Q: What does HISS give for amorphous InGaZnO₄ with one O atom replaced by Cl (parent site O, CN = 4: Zn (1.91 Å), In (2.16, 2.16, 2.29 Å)) (remark: a learned potential made the glass; not checked against measurements; one site in one model)?
A: The Fermi level, counted upwards from the conduction band minimum, at which the ion takes two electrons and parts into a neutral O vacancy and a distant ion (charge +1) is 0.22 eV.

Task: estimate the HSE06 result for F_O in amorphous In-Ga oxide (In:Ga = 3:1) (average of 3 substituted O sites with 1 In and 2 Ga neighbors) (remark: a learned potential made the glass; not checked against measurements; the sites that gave a value needn't be typical; some of the neutral vacancies are shallow in r2SCAN, and may ionise in a larger cell).
Answer: Fermi level, counted upwards from the conduction band minimum, at which the ion takes two electrons and parts into a neutral O vacancy and a distant ion (charge +1) 0.82 eV